Simulation summary

Q: What does r2SCAN+rVV10 give for rhombohedral Mg₄Ta₃MnN₈ (R3̄m)?
A: The density of states within about 0.4 eV of the Fermi level is 0.257 states/eV per atom, the spin polarisation near the Fermi level is 32.15 % and the largest spin moment on one atom is 3.933 μB.

Task: estimate the PBEsol result for the (11-20) surface of ZrPdAg (P63/mmc) (7.1 Å film).
Answer: calculated band gap 0.00 eV

Q: What does PBEsol give for a neutral Ni-on-Mn antisite defect (Ni_Mn) in monoclinic Sm₂MnNiO₆ (P2₁/c) (40-atom cell, from the pure elements)?
A: The defect formation energy is 2.90 eV.

Task: estimate the r2SCAN result for Ba substituting for Rb in RbKCa2Sb2 (P4mm) (1 in 4) (remark: doubtful: the moment doesn't fit the electron count, so bands are partly filled on this k-mesh).
Answer: net spin moment of the cell 0.779 μB and largest spin moment on one atom 0.020 μB

Q: What does HISS give for monoclinic In₅S₇ (C2/m)?
A: The density of states within about 0.4 eV of the Fermi level is 0.112 states/eV per atom.

Task: estimate the r2SCAN result for a (110) film of ThSb (about 11 Å thick, with Ce for the outermost Th).
Answer: density of states within about 0.2 eV of the Fermi level 0.747 states/eV per atom, spin polarisation near the Fermi level 53.56 % and largest spin moment on one atom 1.155 μB

Task: estimate the HSE06 result for the (100) surface of LaRhGe (I41md) (8.7 Å film) (remark: doubtful: it includes the strain energy of another functional's geometry).
Answer: surface energy 1.15 J/m2

Q: What does r2SCAN give for the (10-10) surface of Hf3Pt2NiAl3 (P-62m) (18.3 Å film)?
A: The work function is 4.08 eV.

Task: estimate the r2SCAN+SOC result for trigonal CsZnInCl₆ (P312) (remark: doubtful).
Answer: hole mass (harmonic mean over directions) 7.156 m_e

Q: What does HSE06 give for the (110) face of cubic MgAg₂Cu (Fm3̄m) (6.7 Å film) (remark: doubtful: it includes the strain energy of another functional's geometry)?
A: The surface energy is 0.93 J/m2.

Task: estimate the HISS result for rhombohedral TiMoC (R3m).
Answer: density of states within about 0.4 eV of the Fermi level 0.446 states/eV per atom

Task: estimate the HSE06+D3 result for a two-dimensional structure of rhombohedral PtSSe (R3̄m) (4 layers).
Answer: calculated band gap 1.05 eV